Computed values

At the transition-state theory on r²SCAN+rVV10 level, the reaction N-H* + MoO2Br2 → N-MoO2Br* + HBr at a full inhibitor layer of acetic acid (bound by AcOH + NH2* → C2H3O2* + NH3; 4.3 per nm²), less one molecule per cell, on amorphous Si3N4 with 4.3 NH2 and 4.3 NH per nm² (1.16 nm² cell, gas at 10 Pa) (remark: not checked against measurements; its edge-sharing tetrahedra may be unusually reactive; one patch of a glass that a learned potential made; the slab has a lower form; with estimated vibrations) shows an Arrhenius parameter Ea for the rate constant from the adsorbed state at 400 °C of 1.28 eV, a log10 of the forward prefactor in s⁻¹ at 400 °C, with the adsorbed state as the initial state of 13.2, a log10 of the first-order rate constant for reaction of the adsorbed species, in s⁻¹, at 400 °C of 3.6, a log10 of the back-reaction rate constant in s⁻¹ at 400 °C of 11.5 and a log10 of the reactive sticking coefficient at 400 °C of -4.2. At the transition-state theory on HSE06-D3(BJ)//r²SCAN+rVV10 level, the reaction [C4H9O3P]H* + Mo(NtBu)2(NMe2)2 → [C4H9O3P]Mo(NtBu)2(NMe2)* + HNMe2 (Mo(NtBu)2(NMe2)2 = bis(tert-butylimido)bis(dimethylamido)molybdenum) at a full inhibitor layer of butylphosphonic acid (bound by BuPO3H2 + OH* → PC4H10O3* + H2O; 3.4 per nm²), less one molecule per cell, on amorphous SiO2 with 4.1 OH per nm² (1.45 nm² cell, gas at 10 Pa) (remark: not checked against measurements; a lower path may exist; from a constrained structure, not a true saddle; one patch of a glass that a learned potential made; the slab has a lower form; the top may be a constrained point on the way into the layer; with estimated vibrations) shows an Arrhenius parameter Ea for the rate constant from the adsorbed state at 250 °C of 0.43 eV, a log10 of the first-order rate constant for reaction of the adsorbed species, in s⁻¹, at 250 °C of 3.6 and a log10 of the reactive sticking coefficient at 250 °C of -6.8. According to transition-state theory on r²SCAN+rVV10, the reaction Ta(NMe2)5 → Ta(NMe2)4* + NMe2* (Ta(NMe2)5 = pentakis(dimethylamido)tantalum) at a full inhibitor layer of bis(dimethylamino)dimethylsilane (bound by SiMe2(NMe2)2 → SiC4H12N* + C2H6N*; 1.3 per nm²), less one molecule per cell, on clean W(110) surface (supercell area 1.48 nm², p_gas = 10 Pa) (remark: not checked against measurements; with estimated vibrations) has an Arrhenius parameter Ea for the rate constant from the adsorbed state at 250 °C of 0.69 eV, a log10 of the forward prefactor in s⁻¹ at 250 °C, with the adsorbed state as the initial state of 9.6, a log10 of the first-order rate constant for reaction of the adsorbed species, in s⁻¹, at 250 °C of 2.9, a log10 of the back-reaction rate constant in s⁻¹ at 250 °C of -3.9 and a log10 of the reactive sticking coefficient at 250 °C of -5.9. According to transition-state theory on rev-vdW-DF2//r²SCAN+rVV10, the reaction Ru(EtCp)(NC4H4) → C11H12NRu* + H* (by C-H scission; Ru(EtCp)(NC4H4) = (ethylcyclopentadienyl)(pyrrolyl)ruthenium) at a full inhibitor layer of (dimethylamino)trimethylsilane (bound by SiMe3(NMe2) → SiC5H14N* + ½ H2; 1.9 per nm²) on clean Ru(0001) surface (supercell area 1.57 nm², p_gas = 10 Pa) (remark: not checked against measurements; from a constrained structure, not a true saddle; the inhibitors move aside, over an unknown barrier; the top may be a constrained point on the way into the layer; with estimated vibrations) has an Arrhenius parameter Ea for the rate constant from the adsorbed state at 250 °C of 0.71 eV, a log10 of the first-order rate constant for reaction of the adsorbed species, in s⁻¹, at 250 °C of 5.2, a log10 of the back-reaction rate constant in s⁻¹ at 250 °C of 4.6 and a log10 of the reactive sticking coefficient at 250 °C of -8.1. According to transition-state theory on HSE06-D3(BJ)//r²SCAN+rVV10, the reaction Mo(NtBu)2(NMe2)* + H2 → MoH(NtBu)2* + HNMe2 on amorphous Al2O3 with 7.2 OH per nm², carrying the product of O-H* + Mo(NtBu)2(NMe2)2 → O-Mo(NtBu)2(NMe2)* + HNMe2 (2.22 nm² cell, gas at 10 Pa) (remark: not checked against measurements; one patch of a glass that a learned potential made; the precursor's own reaction is doubtful; the slab has a lower form) has an Arrhenius parameter Ea for the rate constant from the adsorbed state at 250 °C of 1.50 eV, a log10 of the first-order rate constant for reaction of the adsorbed species, in s⁻¹, at 250 °C of -3.9, a log10 of the back-reaction rate constant in s⁻¹ at 250 °C of 0.9, a kB T² d ln k_des/dT for the gaseous product at 250 °C of 1.02 eV, a log10(k_des/s⁻¹) of the gaseous product at 250 °C of 8.5 and a log10 of the reactive sticking coefficient at 250 °C of -16.8.